Computed values

Within r²SCAN+rVV10, In2ZrSe3 [P21/m] is found to have a lattice constant a of 8.197 Å, a lattice constant b of 3.856 Å, a lattice constant c of 10.38 Å, a density of 5.703 g/cm³, a mean distance to the nearest neighbour of 2.769 Å and a β of the conventional cell of 98.12 °.
Ti2MoFe [P4/mmm, tetragonal] was studied in DFT-r2SCAN, where its volume equals 14.2 Å³ per atom.
the Sc4PdIn3 (110) surface [P4/mmm, tetragonal] (9.3 Å thick film) was studied in HSEsol, where its calculated band gap equals 0.00 eV.
A Cr_{W} center in 2H-WSe2 (1-in-8 replacement) was studied in r²SCAN+rVV10, where its substitution energy equals 0.69 eV.
the GaAl2PSb2 (100) surface [Imm2, orthorhombic] (10.5 Å thick film) was studied in DFT-HSE06, where its electron affinity equals 4.15 eV.
Within WC, the Hf2Zr7 (10-10) surface [P-62m, hexagonal] (14.9 Å thick film) is found to have a work function of 3.59 eV.
the B2 BeCu (110) surface (15.1 Å thick film) was studied in DFT-HSE06, where its calculated band gap equals 0.00 eV.
the HfTaNiSi2 (010) surface [C2/m, monoclinic] (7.6 Å thick film) was studied in r²SCAN+rVV10 (remark: doubtful: it includes the strain energy of another functional's geometry), where its surface energy equals 2.80 J/m².